DFT (r2SCAN) predicts that SnAuSr2 (Amm2) has a bulk elastic modulus of 37 GPa.